Calculated properties

hexagonal Mn3Sn [P63/mmc]; MACE-MPA-0 (machine-learned potential) (remark: without LO-TO splitting); top optical phonon: 198 cm-1
CsO (caesium peroxide) [Immm, no. 71]; HSE06@PBE; theoretical band gap: 3.44 eV